DFT results

Br4KRb2Tl (No. 10), neutral Rb vacancy defect (site 1 of 2), 32-atom cell by HSE06 → theoretical widest band gap in the vicinity of the Fermi level 3.888 eV, cell spin magnetic moment 1 μ_B, largest single-site spin moment (m_max) 0.138 μ_B
In8GaSn6 (R-3), Cd substituting for In (13-fold site), 1 in 16 by PET-OMAD-S (machine-learned potential) → ΔE_sub 0.05 eV